Sc₂PBi (No. 194); HSE06; C33 139.8 GPa; C44 69.11 GPa; Poisson's ratio (Voigt–Reuss–Hill average) 0.257; polycrystalline longitudinal sound velocity 4.886 km s⁻¹; polycrystalline transverse sound velocity 2.793 km s⁻¹; elastic-constant Debye temperature T_D 327.2 K
ordered Ta₀.₅Nb₀.₅Co₂ (No. 164); PBEsol; C33 454.7 GPa; C44 75.92 GPa; Poisson's ratio (Voigt–Reuss–Hill average) 0.318; polycrystalline longitudinal sound velocity 5.880 km s⁻¹; polycrystalline transverse sound velocity 3.036 km s⁻¹; elastic-constant Debye temperature T_D 439.1 K
Hf₅ZrO₃ (No. 146); r2SCAN; C33 313.1 GPa; C44 118.0 GPa; Poisson's ratio (Voigt–Reuss–Hill average) 0.253; polycrystalline longitudinal sound velocity 5.179 km s⁻¹; polycrystalline transverse sound velocity 2.978 km s⁻¹; elastic-constant Debye temperature T_D 395.5 K
Sr₄CuAuSb₂ (No. 123), on the lattice of Sr4CuAuBi2; r2SCAN; C33 76.27 GPa; C44 16.14 GPa; Poisson's ratio (Voigt–Reuss–Hill average) 0.238; polycrystalline longitudinal sound velocity 3.331 km s⁻¹; polycrystalline transverse sound velocity 1.953 km s⁻¹; elastic-constant Debye temperature T_D 204.2 K
Nb₂CuCS₂ (No. 156); HSE06; C33 295.6 GPa; C44 61.33 GPa; Poisson's ratio (Voigt–Reuss–Hill average) 0.289; polycrystalline longitudinal sound velocity 6.577 km s⁻¹; polycrystalline transverse sound velocity 3.585 km s⁻¹; elastic-constant Debye temperature T_D 487.3 K
HfSeH2 (R3m); r2SCAN; C33 240.2 GPa; C44 58.09 GPa; Poisson's ratio (Voigt–Reuss–Hill average) 0.227; polycrystalline longitudinal sound velocity 4.883 km s⁻¹; polycrystalline transverse sound velocity 2.901 km s⁻¹; elastic-constant Debye temperature T_D 418.2 K
Rh₂Cd₃ (No. 164); PBEsol; C33 240.2 GPa; C44 33.37 GPa; Poisson's ratio (Voigt–Reuss–Hill average) 0.352; polycrystalline longitudinal sound velocity 4.179 km s⁻¹; polycrystalline transverse sound velocity 1.998 km s⁻¹; elastic-constant Debye temperature T_D 252.8 K
PdCuSn₄ (No. 123), on the lattice of PdAgSn4; r2SCAN; C33 75.51 GPa; C44 10.73 GPa; Poisson's ratio (Voigt–Reuss–Hill average) 0.385; polycrystalline longitudinal sound velocity 3.147 km s⁻¹; polycrystalline transverse sound velocity 1.363 km s⁻¹; elastic-constant Debye temperature T_D 158.8 K
Ba₂RuZnN (No. 123); PBEsol; C33 288.4 GPa; C44 21.13 GPa; Poisson's ratio (Voigt–Reuss–Hill average) 0.292; polycrystalline longitudinal sound velocity 4.057 km s⁻¹; polycrystalline transverse sound velocity 2.197 km s⁻¹; elastic-constant Debye temperature T_D 252.7 K
ordered Mg₀.₂₅Cd₀.₇₅Se₀.₅Te₀.₅ (No. 156); PBEsol; C33 71.88 GPa; C44 10.76 GPa; Poisson's ratio (Voigt–Reuss–Hill average) 0.365; polycrystalline longitudinal sound velocity 3.457 km s⁻¹; polycrystalline transverse sound velocity 1.594 km s⁻¹; elastic-constant Debye temperature T_D 170.3 K
ZnAs₂Te (No. 160); r²SCAN+D3(BJ); C33 85.30 GPa; C44 26.76 GPa; Poisson's ratio (Voigt–Reuss–Hill average) 0.274
Na2MgH4 (I4/mmm); HSE06; C33 60.11 GPa; C44 27.18 GPa; Poisson's ratio (Voigt–Reuss–Hill average) 0.195; polycrystalline longitudinal sound velocity 6.720 km s⁻¹; polycrystalline transverse sound velocity 4.138 km s⁻¹; elastic-constant Debye temperature T_D 588.5 K
Rb₅AgO₂Te (No. 123); PBEsol; C33 47.04 GPa; C44 6.44 GPa; Poisson's ratio (Voigt–Reuss–Hill average) 0.308; polycrystalline longitudinal sound velocity 2.991 km s⁻¹; polycrystalline transverse sound velocity 1.576 km s⁻¹; elastic-constant Debye temperature T_D 163.1 K
NaLi₂IrH₆ (No. 164); LDA; C33 88.24 GPa; C44 4.71 GPa; Poisson's ratio (Voigt–Reuss–Hill average) 0.264
In4AlP3Sb2 (I-4m2); PBEsol; C33 81.59 GPa; C44 35.96 GPa; Poisson's ratio (Voigt–Reuss–Hill average) 0.290; calculated Vickers hardness (empirical relation) 4.271 GPa; polycrystalline longitudinal sound velocity 4.416 km s⁻¹; polycrystalline transverse sound velocity 2.401 km s⁻¹
RbInBiH (No. 160); r2SCAN; C33 31.38 GPa; C44 9.13 GPa; Poisson's ratio (Voigt–Reuss–Hill average) 0.258; polycrystalline longitudinal sound velocity 2.641 km s⁻¹; polycrystalline transverse sound velocity 1.508 km s⁻¹; elastic-constant Debye temperature T_D 156.5 K
Sc₂Rh₄ZnPb (No. 166); r2SCAN; C33 267.6 GPa; C44 68.36 GPa; Poisson's ratio (Voigt–Reuss–Hill average) 0.306; polycrystalline longitudinal sound velocity 5.087 km s⁻¹; polycrystalline transverse sound velocity 2.691 km s⁻¹; elastic-constant Debye temperature T_D 356.1 K
cristobalite-type GeO₂ (No. 92); HSE06; C33 42.12 GPa; C44 47.00 GPa; polycrystalline longitudinal sound velocity 3.830 km s⁻¹; polycrystalline transverse sound velocity 2.678 km s⁻¹; elastic-constant Debye temperature T_D 346.5 K [observed: GeO2 (amorphous): Debye temperature = 307 K (from elastic constants, sound velocities); GeO2 (rutile, P42/mnm): longitudinal speed of sound = 8.56 km/s (293 K, Hill average of single-crystal elastic constants, ultrasonic pulse), transverse speed of sound = 4.85 km/s (polycrystal)]
Ag₅Cu₂ (No. 139); r2SCAN; C33 129.7 GPa; C44 53.75 GPa; Poisson's ratio (Voigt–Reuss–Hill average) 0.371; polycrystalline longitudinal sound velocity 3.941 km s⁻¹; polycrystalline transverse sound velocity 1.786 km s⁻¹; elastic-constant Debye temperature T_D 239.9 K
Pb₄ZnSeTe₄ (No. 139); PBEsol; C33 112.5 GPa; C44 10.61 GPa; 50th-percentile optical transition energy 1.965 eV; Poisson's ratio (Voigt–Reuss–Hill average) 0.265; polycrystalline longitudinal sound velocity 2.974 km s⁻¹; polycrystalline transverse sound velocity 1.681 km s⁻¹
AgLaO₂ (No. 166); r2SCAN; C33 192.9 GPa; C44 7.51 GPa; Poisson's ratio (Voigt–Reuss–Hill average) 0.393
Cd₂RhAl₃ (No. 166), at 10 GPa; r2SCAN; C33 287.8 GPa; C44 67.81 GPa; Poisson's ratio (Voigt–Reuss–Hill average) 0.305; polycrystalline longitudinal sound velocity 5.774 km s⁻¹; polycrystalline transverse sound velocity 3.056 km s⁻¹; elastic-constant Debye temperature T_D 406.5 K
Zr₆VSb₂ (No. 189); r2SCAN; C33 143.0 GPa; C44 74.01 GPa; Poisson's ratio (Voigt–Reuss–Hill average) 0.342; polycrystalline longitudinal sound velocity 4.806 km s⁻¹; polycrystalline transverse sound velocity 2.357 km s⁻¹; elastic-constant Debye temperature T_D 281.9 K
LaCu₄Sn₂ (No. 140); r2SCAN; C33 227.0 GPa; C44 37.55 GPa; Poisson's ratio (Voigt–Reuss–Hill average) 0.327; polycrystalline longitudinal sound velocity 4.285 km s⁻¹; polycrystalline transverse sound velocity 2.174 km s⁻¹; elastic-constant Debye temperature T_D 275.7 K